At the r²SCAN level, trigonal ZrAl2Ba3O8 (P-3m1) shows a formation enthalpy of -3.31 eV per atom.
At the r²SCAN level, triclinic RuMgLa2Sr2O8 (P-1) shows a magnetic moment of 0.00 Bohr magnetons per atom.
According to r2SCAN+rVV10, orthorhombic SiSeS (Cmmm) has a bulk modulus B of 19 GPa.
At the r²SCAN level, cubic Pd4Ag3YO12 (Im-3) shows a reflectivity (450 nm) of 38 %, a reflectivity (550 nm) of 45 %, a reflectivity (633 nm) of 40 % and a reflectivity (650 nm) of 39 %.
According to r²SCAN, orthorhombic Pt2La7Te2 (Imm2) has a density of states at the Fermi energy including spin-orbit interaction of 0.85 per eV per atom.
According to r2SCAN+rVV10, monoclinic SrSiAs2 (C2/c) has a 3p-projected electron count per Si site in the occupied bands of 2.5, a 4s-projected electron count per As site in the occupied bands of 1.6, a DOS-weighted average of E − E_VBM over occupied As 4s states of -10.38 eV, a 4p-projected electron count per As site in the occupied bands of 4.1 and a DOS-weighted average of E − E_VBM over occupied As 4p states of -2.34 eV.
According to r²SCAN, orthorhombic Ga2Zn4Ba (Cmmm) has a reflectivity (450 nm) of 69 %, a reflectivity (550 nm) of 65 %, a reflectivity (633 nm) of 63 % and a reflectivity (650 nm) of 62 %.
At the r²SCAN level, Hf4Au2CN (P-3m1) shows a theoretical VBM–CBM gap of 0.00 eV.